Computed values

According to DFT (r2SCAN), CuIn₂Si₂N₅ [Aea2, #41] has a formation enthalpy of -0.5 eV atom⁻¹.
According to DFT (r2SCAN), Ag₂AlBO₄ [P2₁/c, #14] has a signed distance to the hull of all other phases (positive above) of 69 meV atom⁻¹.
According to DFT-PBEsol, Au₂AgGa [Pmma, #51] has a net spin moment of 0.0 μB per atom.
At the r²SCAN+U level, Cs₂Fe₂HfO₃(PO₄)₂ [R32, #155] shows a theoretical E_gap of 3.4 eV.
At the hybrid DFT (HSE06) level, Li2Ba4MgIrO6F6 [I4/mmm] shows a theoretical E_gap of 2.3 eV.
According to r²SCAN+rVV10, YSnVS5 [P4/nmm] has a net spin moment of 0.0 μB per atom.
According to DFT (r2SCAN), Tl₂Se₂O₇ [P1, #1] has a volume of 18 A^3/atom.
At the DFT (r2SCAN) level, CaNbO3 [Pnma] shows a shear modulus μ of 82 GPa and an E-modulus of 214 GPa.
According to DFT (r²SCAN), CrRuP [Pnma, #62] (start: r²SCAN) has an energy gap Eg of the r²SCAN calculation used as input to G₀W₀ of 0.13 eV.
At the DFT (r2SCAN) level, La₂Co₂In [Cmmm, #65] shows a volume of 24 A^3/atom.
At the DFT (r2SCAN) level, BaZnTi₂N₄ [P6₃22, #182] shows a theoretical minimum direct band gap of 2.36 eV.
At the DFT (r2SCAN) level, LaRhH₃ [Pm3̄m, #221] shows an energy required to liberate one H₂ molecule of 0.92 eV per molecule and a mass loss as H₂ in the first decomposition step of 0.72 %.
According to DFT (r2SCAN), CaZnSnN2 [P21/c] has a theoretical E_gap of 1.4 eV.
According to DFT (r2SCAN), La₂Mg₃N₄ [P2₁/c, #14] has a volume of 16 A^3/atom.
According to r²SCAN+U, NiMn₂O₆ [P4₂/mnm, #136] (remark: not an altermagnet) has a maximum spin polarization of the current over all directions of 0.00 %, a maximum altermagnetic spin splitting of 0.00 eV and an avg. altermagnetic splitting ΔE_avg of 0.000 eV.
According to DFT (r2SCAN), a Zr₈TaN₉(001) slab [I4/mmm, #139] has a surface energy per unit area of 1.5 J m-2.
At the DFT (r2SCAN) level, CuGaSnGeAs4 [I-4] shows a ρ_calc of 5.51 g/cm³, a signed distance to the hull of all other phases (positive above) of 9 meV atom⁻¹ and a total DOS at the Fermi energy of 0.01 per eV per atom.
According to r²SCAN+rVV10, TiO₂(CO₂) [R3̄m, #166] has a ρ_calc of 2.58 g/cm³, a signed distance to the hull of all other phases (positive above) of 177 meV atom⁻¹ and an atomization energy per atom of 6.21 eV atom⁻¹.
According to r²SCAN+rVV10, NiSb₂S₄ [R3̄m, #166] has a ρ_calc of 4.85 g/cm³ and an atomization energy per atom of 3.54 eV atom⁻¹.
Experimentally, Mg2TiO4 (Fd-3m) has a formation enthalpy of -2164 kJ/mol (298 K). At the DFT (r2SCAN) level, inverse spinel Mg₂TiO₄ [Imma, #74] shows a formation enthalpy of -3.1 eV atom⁻¹.
At the DFT (r2SCAN) level, a FePd₂Te₂(001) slab [P2₁/m, #11] shows a surface energy per unit area of 0.2 J m-2.
At the DFT-PBEsol level, MnFeC [P6₃mc, #186] shows a net spin moment of 0.0 μB per atom.
According to DFT (r2SCAN), the (001) surface of Pb2HfReO6 [C2/m] has a surface energy per unit area of 1.0 J m-2.
At the DFT (r2SCAN) level, a Ca₃AgCoFe₃O₁₂(011̄8) slab [R3, #146] shows a surface energy per unit area of 0.9 J m-2.